Computed values

gas-phase ligand-exchange reaction Sn(N(CH3)2)4 + BH3 → SnH(N(CH3)2)3 + BH2N(CH3)2 | ωB97M-V//ωB97X-D3(BJ) | Eckart tunneling factor at the highest transition state (100 °C): 1 | Eckart tunneling factor at the highest transition state (200 °C): 1 | Eckart tunneling factor at the highest transition state (300 °C): 1 | Eckart tunneling factor at the highest transition state (400 °C): 1
reaction of Ta(CH3O)2Cl3 with CH3OH to form Ta(CH3O)3Cl2 and HCl in the gas phase | ωB97M-V//ωB97X-D3(BJ) | Eckart tunneling factor at the highest transition state (100 °C): 1 | Eckart tunneling factor at the highest transition state (200 °C): 1 | Eckart tunneling factor at the highest transition state (300 °C): 1 | Eckart tunneling factor at the highest transition state (400 °C): 1
reaction of WCl4F2 with HF to form WCl3F3 and HCl in the gas phase | ωB97M-V//ωB97X-D3(BJ) | Eckart tunneling factor at the highest transition state (100 °C): 1.2 | Eckart tunneling factor at the highest transition state (200 °C): 1.1 | Eckart tunneling factor at the highest transition state (300 °C): 1.1 | Eckart tunneling factor at the highest transition state (400 °C): 1
bimolecular gas-phase exchange W(CH3)3Cl3 + Al(CH3)3 → W(CH3)4Cl2 + Al(CH3)2Cl | ωB97M-V//ωB97X-D3(BJ) | Eckart tunneling factor at the highest transition state (100 °C): 1 | Eckart tunneling factor at the highest transition state (200 °C): 1 | Eckart tunneling factor at the highest transition state (300 °C): 1 | Eckart tunneling factor at the highest transition state (400 °C): 1
gas-phase oxidative-addition pathway from Pt(CH3)2(CO) + H2O to PtH(CH3)2(OH)(CO) | ωB97M-V//ωB97X-D3(BJ) | Eckart tunneling factor at the highest transition state (100 °C): 1.5 | Eckart tunneling factor at the highest transition state (200 °C): 1.3 | Eckart tunneling factor at the highest transition state (300 °C): 1.2 | Eckart tunneling factor at the highest transition state (400 °C): 1.1
gas-phase oxidative-addition pathway from MoI4 + H2 to MoH2I4 | ωB97M-V//ωB97X-D3(BJ) | Eckart tunneling factor at the highest transition state (100 °C, singlet path): 1 | Eckart tunneling factor at the highest transition state (200 °C, singlet path): 1 | Eckart tunneling factor at the highest transition state (300 °C, singlet path): 1 | Eckart tunneling factor at the highest transition state (400 °C, singlet path): 1
the gas-phase ligand exchange MoH3Cl2 + SiH4 → MoH4Cl + SiH3Cl | ωB97M-V//ωB97X-D3(BJ) | Eckart tunneling factor at the highest transition state (100 °C): 1 | Eckart tunneling factor at the highest transition state (200 °C): 1 | Eckart tunneling factor at the highest transition state (300 °C): 1 | Eckart tunneling factor at the highest transition state (400 °C): 1
the gas-phase protolysis SiH(N(CH3)2)3 + HBr → SiHBr(N(CH3)2)2 + HN(CH3)2 | ωB97M-V//ωB97X-D3(BJ) | Eckart tunneling factor at the highest transition state (100 °C): 1 | Eckart tunneling factor at the highest transition state (200 °C): 1 | Eckart tunneling factor at the highest transition state (300 °C): 1 | Eckart tunneling factor at the highest transition state (400 °C): 1
gas-phase protolysis SiCl(CH3)3 + CH3C(O)OH → SiCl(CH3)2(OC(CH3)(O)) + CH4 | ωB97M-V//ωB97X-D3(BJ) | Eckart tunneling factor at the highest transition state (100 °C): 2.5 | Eckart tunneling factor at the highest transition state (200 °C): 1.7 | Eckart tunneling factor at the highest transition state (300 °C): 1.4 | Eckart tunneling factor at the highest transition state (400 °C): 1.3
bimolecular gas-phase exchange WO(CH3)F3 + Al(CH3)3 → WO(CH3)2F2 + Al(CH3)2F | ωB97M-V//ωB97X-D3(BJ) (ωB97X-V for some structures) | Eckart tunneling factor at the highest transition state (100 °C): 1 | Eckart tunneling factor at the highest transition state (200 °C): 1 | Eckart tunneling factor at the highest transition state (300 °C): 1 | Eckart tunneling factor at the highest transition state (400 °C): 1
bimolecular gas-phase exchange MoO2I2 + TiCl4 → MoO2ClI + TiCl3I | ωB97M-V//ωB97X-D3(BJ) | Eckart tunneling factor at the highest transition state (100 °C): 1 | Eckart tunneling factor at the highest transition state (200 °C): 1 | Eckart tunneling factor at the highest transition state (300 °C): 1 | Eckart tunneling factor at the highest transition state (400 °C): 1
bimolecular gas-phase exchange B(CH2CH3)2(CH3) + Zn(C2H5)2 → B(CH2CH3)3 + Zn(C2H5)(CH3) | ωB97M-V//ωB97X-D3(BJ) | Eckart tunneling factor at the highest transition state (100 °C): 1 | Eckart tunneling factor at the highest transition state (200 °C): 1 | Eckart tunneling factor at the highest transition state (300 °C): 1 | Eckart tunneling factor at the highest transition state (400 °C): 1